DFT results

* clean W(110) surface, reaction HfCp(NMe2)3 → C11H22HfN3* + H* (by C-H scission; HfCp(NMe2)3 = (cyclopentadienyl)tris(dimethylamido)hafnium) at a full inhibitor layer of aniline (bound by aniline → C6H6N* + ½ H2; 2.7 per nm²), less one molecule per cell,, at a gas pressure of 10 Pa, in a 1.48 nm² simulation cell: transition-state theory on r²SCAN+rVV10 (remark: not checked against measurements; an unconfirmed saddle; with estimated vibrations) log10 of the backward rate constant (s⁻¹) at 250 °C 1.5, log10 γ (γ = reaction probability per collision) at 250 °C -0.3
* clean Cu(111) surface, reaction Mn(iPr-amd)2 → Mn(iPr-amd)* + iPr-amd* (Mn(iPr-amd)2 = bis(N,N'-diisopropylacetamidinato)manganese), at a gas pressure of 10 Pa, in a 1.48 nm² simulation cell: transition-state theory on optB88-vdW//r²SCAN+rVV10 (remark: r2SCAN+rVV10 missed its lab check on sticking probabilities; from a constrained structure, not a true saddle; with estimated vibrations) log10 of the backward rate constant (s⁻¹) at 250 °C 10.0
* amorphous HfO2 with 6.7 OH per nm², reaction C6H6O3P* + H* → C6H6 + HO3P* at a full inhibitor layer of phenylphosphonic acid (bound by PhPO3H2 + OH* → PC6H5O3* + H* + H2O; 3.3 per nm²), 1.19 nm² cell: transition-state theory on HSE06-D3(BJ)//r²SCAN+rVV10 (remark: r2SCAN+rVV10 missed its lab check on layers' densities and losses; one patch of a glass that a learned potential made; other bonds change too) log10 of the backward rate constant (s⁻¹) at 250 °C 7.7, activation energy from the local Arrhenius slope for gaseous product desorption at 250 °C 0.58 eV, log10 k in s⁻¹ for the product desorption step at 250 °C 9.9
* dehydrated amorphous SiO$_2$ with 1.4 free OH groups per nm² and strained, exposed Si atoms, reaction Ru(EtCp)2 → RuC14H17* + H* (Ru(EtCp)2 = bis(ethylcyclopentadienyl)ruthenium) at a full inhibitor layer of aniline (bound by aniline → C6H6N* + H*; 1.4 per nm²), less one molecule per cell,, at a gas pressure of 10 Pa, in a 1.45 nm² simulation cell: transition-state theory on r²SCAN+rVV10 (remark: not checked against measurements; an unconfirmed saddle; one patch of a glass that a learned potential made; the slab has a lower form; with estimated vibrations) log10 of the backward rate constant (s⁻¹) at 250 °C -3.5, log10 γ (γ = reaction probability per collision) at 250 °C -4.4